DFT results

Within r²SCAN+rVV10, HfCp(NMe2)3 adsorbed on α-quartz SiO2(0001) with 9.7 geminal silanols per nm² (coverage 0.70 per nm², intact) (remark: at best metastable, as a reacted form is lower in r2SCAN+rVV10) is found to have a deformation energy of the surface of 0.26 eV, a deformation energy of the adsorbate of 0.14 eV, an interaction energy of the deformed adsorbate and surface of -1.24 eV and a nonlocal dispersion term of the adsorption energy of -0.60 eV.